r2SCAN predicts that Cu3Mn4IrO12 [R-3] has a largest local moment of 4.51 μ_B, a net magnetization of 0.00 T, an absolute value of the spin polarization at EF of 3 % and an energy by which FM order is favored over the best competing order of -6 meV per magnetic atom.
r2SCAN predicts that BaTa2O6 (barium metatantalate) [Amm2] has a density of 7.47 g/cm³, an energy above the lowest-energy combination of other phases of 26 meV per atom and an energy of cohesion of 7.15 eV/atom. Measurements on BaTa2O6 (hexagonal, P6/mmm) find a density of 7.65 g/cm³ (experimental density).
r2SCAN+rVV10 predicts that Hg2GeSe4 [I-4] has an energy released on O2 uptake of 4.71 eV per molecule and a first-step O2 uptake by mass of 4.1 %.
r2SCAN predicts that sodium manganese fluoride (Na2MnF4) [P1] has a density of 3.25 g/cm³, an energy above the lowest-energy combination of other phases of 30 meV per atom and an energy of cohesion of 4.18 eV/atom.